{"compound": "Ga2Al2PSb3", "space_group": "Fmm2", "method": "revPBE0+SOC", "shear sound speed (polycrystalline) [km s⁻¹]": 2.881, "θ_D from elastic constants [K]": 317.2}
{"compound": "tetragonal Cs4Na4Po3Te", "space_group": "I4mm, #107", "method": "PET-MAD-S 1.6 (machine-learned potential)", "shear sound speed (polycrystalline) [km s⁻¹]": 1.252, "θ_D from elastic constants [K]": 119.6}
{"compound": "cubic ordered Zn0.75Cd0.25O", "space_group": "P-43m, #215", "method": "PBEsol", "shear sound speed (polycrystalline) [km s⁻¹]": 2.283, "θ_D from elastic constants [K]": 328.2}
{"compound": "monoclinic KNa3H2O2Cl2", "space_group": "Pm, #6", "method": "PBEsol", "shear sound speed (polycrystalline) [km s⁻¹]": 1.963, "θ_D from elastic constants [K]": 258.4}
{"compound": "monoclinic Al3GaP2Bi2", "space_group": "C2, #5", "method": "PET-MAD-S 1.6 (machine-learned potential)", "shear sound speed (polycrystalline) [km s⁻¹]": 2.569, "θ_D from elastic constants [K]": 288.5}
{"compound": "In2Ga2AlAs5", "space_group": "I-4m2", "method": "r2SCAN", "shear sound speed (polycrystalline) [km s⁻¹]": 2.725, "θ_D from elastic constants [K]": 308.6}
{"compound": "tetragonal Co3Al2Si", "space_group": "P4/mmm, #123", "method": "PBEsol", "shear sound speed (polycrystalline) [km s⁻¹]": 4.034, "θ_D from elastic constants [K]": 602.0}
{"compound": "Ca2HfZrSbP3", "space_group": "Pm", "method": "PET-MAD-S 1.6 (machine-learned potential)", "shear sound speed (polycrystalline) [km s⁻¹]": 3.162, "θ_D from elastic constants [K]": 367.8}